LAK on r2SCAN geometries run on non-crystalline Ga-Zn oxide of metal composition Ga:Zn = 1:1, O atom (bonded to 1 Ga and 3 Zn; 3.46 Å from the defect) at interstitial H (charge -1; as a hydroxyl; nearest metals Ga at 2.5 Å, Ga at 2.5 Å, Zn at 2.5 Å, Zn at 2.6 Å and Zn at 2.8 Å) (remark: such values missed their lab check; a learned potential made the glass; metals trap two of the electrons, and in HSE06 such forms are almost never as stable as charge +1) finished: quadrupole coupling C_Q of ¹⁷O = 2.61 MHz
r2SCAN run on Al2Cu in I4/mcm, vacancy-mediated zinc diffusion, substitutional on the Al site, paired with V_Al finished: Bader charge of Zn (at the transition state) = -0.02 e, magnetic moment of Zn (at the transition state) = 0.0 μB, relaxation volume (at the transition state) = -1.4 Å³, shortest Zn-Cu distance (at the transition state) = 2.56 Å, shortest Zn-Al distance (at the transition state) = 2.78 Å
CCSD(T)//PBE0-D3(BJ) run on the gas-phase reaction [NbH5]2 → 2 NbH5 (remark: not checked against measurements) finished: dissociation enthalpy at 298 K = 300.2 kJ/mol
LDA run on wurtzite AlN with 16.7% La on the cation sublattice, single-domain (0001) epitaxial film, +1% biaxial strain, alloy modeled by one Al40La8N48 SQS (remark: the same calculation in r2SCAN+rVV10 missed its lab check) finished: piezoelectric constant d33,f of a clamped film (along its normal) = 5.46 pm/V
rev-vdW-DF2 with spin-orbit coupling run on bilayer of α-In2Se3 (fourfold side up) on α-In2Se3 (fourfold side down) in AbBcA BcAaB stacking, stacking order: bottom → top, anions: uppercase (remark: not checked against measurements) finished: calculated band gap = 0.44 eV
HSE06 ΔSCF on r2SCAN+rVV10 geometries run on bare amorphous InGaZnO4 substrate, O atom (bonded to H and C; donating an H bond to O) of intact adsorbed HCOOH, coverage 0.86 × 10¹⁴ cm⁻² (remark: its lab check passed, but had no case like this; one small patch, and a learned potential made the glass; at best metastable, as a reacted form is lower) finished: core-level O 1s binding energy (from the vacuum level of the adsorbate-free surface, calibrated to one measured line) = 539.84 eV, core-level O 1s binding-energy shift (relative to the substrate's own line) = 3.79 eV
r2SCAN on r2SCAN+rVV10 geometries run on amorphous HfO2 with 6.7 OH per nm², N atom (bonded to H and 2 C; donating an H bond to O) of intact adsorbed imidazole, coverage 0.84 per nm² (remark: one small patch, and a learned potential made the glass) finished: Bader charge of N (ground state) = -1.38 e, Bader charge of N (with the core hole, counting its charge) = -1.35 e, adsorbate's gain of Bader electrons with the core hole (which overstates the charge transfer) = 0.15
r2SCAN run on In at the coincidence interface of Cu(111) with O-terminated α-quartz SiO2(0001), one solute atom per 0.66 nm², matched at 4:1 surface cells, rotated by 0°, SiO2 strained by 2.8% and 2.8% (remark: this method missed its lab check; an idealized interface, with no sites tried inside the SiO2; the conductor would break within itself first; the bare oxygen-rich face may have a lower form) finished: Rice-Wang change in the work of separation per solute atom (negative if embrittling) (solute on the Cu fracture surface) = -0.53 eV, change in the work of separation per area (solute on the Cu fracture surface) = -0.13 J/m²
CCSD(T)//PBE0-D3(BJ) run on gas-phase reaction cyclo[CHCHCHCHCHCHCHCH] → cyclo[CCHCHCHCHCHCHCH] + H finished: reaction enthalpy at 298 K = 409.5 kJ/mol
LDA on r2SCAN+rVV10 geometries run on vacuum-separated HfO2 (101) slab containing 6 cation planes and constructed from the tetragonal structure (space group P42/nmc), indexed on a 3.6 × 3.6 × 5.2 Å cell, bare, doped with 1 Al for Hf and 1 interstitial H per 45 Å² cell, dopants in the outermost cation layer (remark: the same calculation in r2SCAN+rVV10 missed its lab check; includes the doped film's leaving its phase; the doped film is only metastable with the dopants in the middle) finished: segregation energy from the film's middle (negative if favorable) = -1.764 eV per Al
RPBE on rescaled r2SCAN geometries run on Si2Ti in Cmcm, H bound to the Ti vacancy, H coordinated by 2 Si and 2 Ti (remark: not checked against measurements) finished: binding energy of interstitial H to the vacancy (positive if they attract, without zero-point energy) = 0.32 eV, binding energy of interstitial H to the vacancy (positive if they attract, with zero-point energy from r2SCAN) = 0.35 eV
CCSD(T)//ωB97X-D3(BJ) run on gas-phase dissociative ionization e⁻ + YHEt2 → YHEt⁺ (rearranged) + C2H5 + 2 e⁻ (remark: not checked against measurements) finished: thermochemical threshold energy at 0 K = 8.42 eV
r2SCAN+rVV10 run on clean silicon (001) surface with a 2×1 reconstruction, reaction AsH3(g) → AsH2* + H* (dissociative adsorption; AsH2 goes to the Ga atom and H to the Si atom) at the two atoms of one dimer (bare Si and bare Ga), surface cell area 2.36 nm² (remark: not checked against measurements) finished: reaction energy (from the separated reactants to the product) = -1.74 eV
r2SCAN+rVV10 run on amorphous SiO2 with 4.1 OH per 100 Å² of surface, MoOCl4 adsorbed, 1.45 nm² surface unit cell (remark: one patch of a glass that a learned potential made; the slab has a lower form) finished: change in the cell's dipole moment on adsorption (positive if its positive end points outward) = -0.22 e Å, zero-point correction to the adsorption energy = 0.02 eV, harmonic entropy of adsorption (250 °C, 1 bar) = -181 J/(mol K)
r2SCAN-D4//ωB97X-D3(BJ) run on the gas-phase dissociative ionization e⁻ + Ru(C6H6) → Ru + C6H6⁺ + 2 e⁻ (remark: not checked against measurements; an atom's spin-orbit lowering may be too small) finished: thermochemical threshold energy at 0 K = 10.92 eV
ωB97M-V/SMD//B3LYP-D4 run on Si(SiH3)(SnH3)(OH)-H + CH3CO3H reaction in water (Si-H bond oxidation, SiGeSn cluster model), stepwise oxidative pathway, 1 M etchant, 3 added explicit waters (remark: this method missed its lab check; the change with temperature is unreliable) finished: Gibbs energy barrier at 80 °C (largest rise from the reactants or any minimum reached first) = 126.6 kJ/mol, log10 of the Eyring rate per bond in s⁻¹ (80 °C, 1 mol/L of etchant) = -5.9
PBEsol ΔSCF on r2SCAN+rVV10 geometries run on monoclinic ZrO2(-111) hydroxylated to 4.5 bridged OH groups/nm², C atom (in C6H6N; bonded to N and 2 C) of the adsorbed product of the step OH* + aniline → NHPh* + H2O, coverage 0.75 × 10¹⁴ cm⁻² (remark: not checked against measurements; the product may have lower forms) finished: core-level C 1s binding-energy shift (relative to C bonded to N and 2 C in gaseous aniline) = -1.38 eV
harmonic transition-state theory on r2SCAN+rVV10//rev-vdW-DF2 run on the reaction AlFI3* → AlI3* + F* on Al/Rh-terminated RhAl(110) (remark: the same calculation in rev-vdW-DF2 missed its lab check on barriers; an adsorbate has partly split; only an estimate, as no saddle converged; further bonds break past the saddle) finished: log10 of the forward rate constant in s⁻¹ (200 °C) = -1.4, log10 of the forward rate constant in s⁻¹ (300 °C) = 1.1, log10 of the forward rate constant in s⁻¹ (400 °C) = 2.9
transition-state theory on optB88-vdW//r2SCAN+rVV10 run on amorphous Si3N4 with 4.3 NH2 and 4.3 NH per nm², reaction Mo(CO)6 → Mo(CO)5* + CO at a full inhibitor layer of HCOOH (bound by HCOOH + NH2* → CHO2* + NH3; 4.3 per nm²), less one molecule per cell,, 1.16 nm² cell, gas at 10 Pa (remark: not checked against measurements; its edge-sharing tetrahedra may be unusually reactive; one patch of a glass that a learned potential made; the slab has a lower form; with estimated vibrations) finished: log10 of the rate constant of the reaction from the adsorbed state in s⁻¹ (250 °C) = 0.4
HSE06 on r2SCAN geometries run on non-crystalline Ga-Zn oxide of metal composition Ga:Zn = 1:5, Zn atom (neighbours O at 1.90, 1.91, 1.96 and 2.03 Å; nearest metal Zn at 2.81 Å; 4.6 Å from the defect) at an O vacancy (charge +1; the missing O was bonded to 2 Ga and 1 Zn; nearest metals Ga at 1.8 Å, Ga at 2.0 Å, Zn at 2.6 Å, Zn at 3.0 Å and Zn at 3.4 Å) (remark: not checked against measurements; a learned potential made the glass; the isotropic part lacks core polarization; this form is never the stable one in HSE06) finished: isotropic ⁶⁷Zn hyperfine coupling = 15.0 MHz, principal ⁶⁷Zn hyperfine value (smallest in size) = 13.2 MHz, principal ⁶⁷Zn hyperfine value (middle in size) = 13.9 MHz, principal ⁶⁷Zn hyperfine value (largest in size) = 17.7 MHz
r2SCAN run on Mo-doped β-Ga2O3 (C2/m, 2.5% of Ga sites substituted, 9.5×10²⁰ cm⁻³), charge-neutral periodic doping, site bonded to 6 oxygen atoms, cell fixed to the undoped r2SCAN lattice, no spin-orbit interaction (remark: not checked against measurements) finished: mean energy of the minority-spin Mo d level in the conduction band (above the valence band edge) = 5.49 eV, bottom of the minority-spin Mo d level in the conduction band (above the valence band edge) = 5.21 eV, top of the minority-spin Mo d level in the conduction band (above the valence band edge) = 5.78 eV, filling of the minority-spin Mo d level in the conduction band = 0.0 %, share on Mo of the minority-spin Mo d level in the conduction band = 66 %
ωB97M-V/SMD//B3LYP-D4 run on the intermediate in the aqueous oxidation of the Si-Ge bond of Si(OH)3-GeH3 (a cluster model of SiGe) by H2O2, 3 further explicit waters, etchant at 1 mol/L, multistep oxidation; at this point: adduct finished: Si-Ge Wiberg bond order (bond to the leaving group) = 0.81, intrinsic atomic orbital charge on the central Si = 1.56 e, intrinsic atomic orbital charge on the leaving Ge = 0.10 e
rev-vdW-DF2 run on cyclo[CH2CH2CH2CH2CH2CH2CH2CH2]* + * → cyclo[CH2CH2CH2CH2CH2CH2CH2CH]* + H* over Rh(211) (remark: this method missed its lab check) finished: activation barrier from the adsorbed reactant = 0.49 eV, energy of the transition state relative to the gas-phase reactant = -0.47 eV
LAK on r2SCAN geometries run on SiGe (F-43m) with P replacing 0.926% of the Si atoms (2.2×10²⁰ cm⁻³), neutral dopants arranged periodically in an ordered alloy, fixed undoped r2SCAN cell, without spin-orbit interaction (remark: the same calculation in HSE06 missed its lab check) finished: calculated change in the band gap (undoped host with as many electrons in jellium) = -0.001 eV, optical effective mass (undoped host with as many electrons in jellium) = 0.319 m_e, unscreened plasma energy (undoped host with as many electrons in jellium) = 0.968 eV